{"formula": "amorphous SiO2 with 4.1 OH per nm², carrying the product of O-H* + Ru(EtCp)(dmpd) → O-Ru(EtCp)* + Hdmpd", "case": "reaction Ru(EtCp)* + H2 → RuH(EtCp)* + H* (with that H on an atom that held the fragment), A = 1.45 nm², P = 10 Pa", "xc": "transition-state theory on r²SCAN+rVV10", "remark": "not checked against measurements; one patch of a glass that a learned potential made; the precursor's own reaction is doubtful; the reference surface isn't in its lowest form; the reference surface relaxed to a lower form; the slab has a lower form", "base-10 logarithm of the Arrhenius A factor for reaction from the adsorbed precursor state in s⁻¹ at 250 °C": 12.8, "log10 of the first-order rate constant for reaction of the adsorbed species, in s⁻¹, at 250 °C": 5.0}